Computed values

DFT-r2SCAN run on LuMo5ReSe2S6 (space group P1, #1) finished: shear modulus = 43 GPa, Young's modulus = 112 GPa
DFT-HSE06 run on Nd2(XeF2)5(AsF6)6 (space group C2/m, #12) (remark: 4f levels left out) finished: calculated band gap = 4.8 eV
DFT-r2SCAN run on Sc2IrO6 (space group P42/mnm) finished: formation energy = -2.4 eV/atom
Boltzmann equation in r2SCAN+U run on KLiV2Si4O12 (space group C2/m, #12), temperature: 300 (remark: without scattering by spins) finished: mean lattice thermal conductivity at 300 K by the Boltzmann equation in r2SCAN+U = 8.23 W/(m K), lattice thermal conductivity in r2SCAN+U at 300 K in the worst direction = 1.10 W/(m K), ratio of the lattice thermal conductivity in r2SCAN+U at 300 K in the best direction to that in the worst = 11.3
DFT-r2SCAN run on WRuSi (space group Pnma, #62) finished: shear modulus = 106 GPa, Young's modulus = 284 GPa
phonons at Γ and the response to a field (r2SCAN) run on kesterite Ag2ZnGeS4 finished: static permittivity, as AMSET was given it = 9.2, polar phonon's effective energy = 34 meV
r2SCAN+DMFT at 600 K with a fixed double counting, paramagnetic, with an assumed rate for phonons run on L21 Co2HfSn, double counting: fixed, bands: r2scan, kelvin: 600 finished: resistivity at 600 K by DMFT = 143 μΩ cm
DFT-r2SCAN run on Zr2Nb3MoB12 (space group P6/mmm) finished: shear modulus = 206 GPa, Young's modulus = 497 GPa
Boltzmann equation in PET-MAD, on a structure that the potential relaxed and DFT didn't run on hafnium oxysulfide (space group P2_13, #198), temperature: 300 finished: mean lattice thermal conductivity at 300 K by the Boltzmann equation in a learned potential = 8.83 W/(m K), lattice thermal conductivity in its best direction at 300 K by the Boltzmann equation in a learned potential = 8.83 W/(m K), lattice thermal conductivity in its worst direction at 300 K by the Boltzmann equation in a learned potential = 8.83 W/(m K), ratio of the best direction's lattice thermal conductivity to the worst's at 300 K by the Boltzmann equation in a learned potential = 1.00, mean lattice thermal conductivity with one isotope of each element at 300 K by the Boltzmann equation in a learned potential = 8.91 W/(m K), mean width of the phonons, as a share of their frequency, at 300 K by the Boltzmann equation in a learned potential = 0.77 %
r2SCAN+rVV10 run on V7SbO20 (space group P1) finished: bulk modulus = 58 GPa
DFT-r2SCAN run on rutile titanium(IV) oxide (space group P4_2/mnm, #136) finished: electronic permittivity by r2SCAN = 7.00; vs observed: electronic permittivity = 7.33 (rutile, low temperature)
DFT-r2SCAN run on Cu12FeAl3S16 (space group I-43m, #217) finished: net magnetic moment = 0.0 μB/atom
phonons at Γ and the response to a field (r2SCAN+rVV10) run on YInS2 (space group R-3m, #166), temperature: 600, bands: hse06, carriers: holes, doping: 19 finished: static permittivity, as AMSET was given it = 36.8, polar phonon's effective energy = 24 meV
DFT-PBEsol run on Ca4HoAl15 (space group R-3m), wavelength: 532, thickness: 10 finished: yellowness b* = 2, chroma C* = 3, share of sunlight that a flat surface absorbs = 29 %, transmittance of daylight through a film 10 nm thick = 11 %, width of the hyperbolic range of photon energy = 0.00 eV, contrast of the reflectance between polarisations at 532 nm = 1 points
r2SCAN+rVV10 run on Bi2PTe3IBr2 (space group Cm, #8), (1 3 2) surface finished: surface energy = 0.4 J/m2
DFT-r2SCAN run on germanium diarsenide (space group Pmc2_1, #26) finished: bulk modulus = 20 GPa
r2SCAN+rVV10 run on TlGeO3 (space group Pm-3m, #221) finished: volume = 11 Å³/atom
DFT-HSE06 run on SnTaO3N (space group Amm2, #38) finished: calculated band gap = 2.6 eV
r2SCAN+rVV10 run on Cs2KSb (space group F-43m, #216) finished: net magnetic moment = 0.0 μB/atom
DFT-HSE06 run on beta-K2SO4-type dibarium silicate, temperature: 300 finished: lattice thermal conductivity along c at 300 K by the Boltzmann equation in HSE06 = 0.75 W/(m K)
PBEsol against the same mixture relaxed again run on Li2BaW2O8 (space group C2/c), compare: mixture finished: energy in PBEsol above the mixture of its competing phases = 31 meV per atom
r2SCAN+rVV10 run on Hg4Ga2Te6IBr (space group P1, #1), temperature: 300 finished: lattice thermal conductivity along c at 300 K by the Boltzmann equation in r2SCAN = 0.50 W/(m K)
DFT-r2SCAN run on ZnTi2N3 (space group C2/m, #12) finished: shear modulus = 143 GPa, Young's modulus = 363 GPa
r2SCAN+rVV10 run on ottemannite Sn2S3 (space group Pnma) finished: shear modulus = 19 GPa, Young's modulus = 48 GPa
DFT-r2SCAN run on Zn3Mn4GeN8 (space group R3m, #160) (remark: the magnetic order is undecided) finished: largest atomic moment = 2.98 μB, magnetisation = 0.14 T, size of the spin polarisation at Fermi level = 29 %
r2SCANh run on CdGaAlSiAs4 (space group P-42_1m, #113) finished: calculated least direct gap = 1.81 eV, calculated band gap with spin-orbit coupling = 1.73 eV, density = 4.80 g/cm³, energy above competing phases = 9 meV/atom
DFT-r2SCAN run on strontium chromate(VI) (space group P2_1/c, #14), (1 1 0) surface, non-spin-polarized finished: surface energy = 0.4 J/m2
r2SCAN+rVV10 run on RbPrCdS3 (space group Cmcm) (remark: 4f moments left out) finished: net magnetic moment = 0.0 μB/atom
DFT (LDA) run on Zr3RuRhPtIn3 (space group P-6, #174) finished: shear modulus = 56 GPa, Young's modulus = 150 GPa
DFT-r2SCAN run on Hf2Mo3Si (space group P63/mmc), (0001) surface finished: work function = 3.8 eV
DFT-r2SCAN run on Rb3KLi2Fe2F12 (space group R3m), (01-15) surface (remark: may be polar) finished: surface energy = 0.5 J/m2
strained cells' levels (r2SCAN, without spin-orbit coupling) run on ScSbTe3 (space group R3m), temperature: 300, bands: hse06, carriers: holes, doping: 19 finished: holes' deformation potential = 3.5 eV